| Formula | Case | Functional | Remark | Result |
|---|---|---|---|---|
| pristine (110) facet of rutile-type SnO2 | F atom (in F5Mo; bonded to Mo; F-Mo 1.85 Å) of reacted MoF6 (split into F5Mo (on O and Sn) and F (on Sn)), surface coverage 0.78 nm⁻² | r²SCAN ΔSCF on r²SCAN+rVV10 geometries | not checked against measurements; other products may be lower | F 1s BE shift, initial-state part (reference: F bonded to Mo in gas-phase MoF6) -0.30 eV |
| hydroxylated wurtzite ZnO(0001) (5.6 bridging OH/nm²) | F atom (in ClF2; bonded to Cl, and to Zn of the surface) of reacted ClF3 (split into ClF2 (on O and Zn) and F (on Zn)), surface coverage 0.92 nm⁻² | r²SCAN ΔSCF on r²SCAN+rVV10 geometries | not checked against measurements; the slab has an unscreened polarization field; other products may be lower | initial-state term of the F 1s core-level binding-energy shift relative to F with an Cl neighbour in gaseous ClF3, averaged over 3 such atoms -3.56 eV |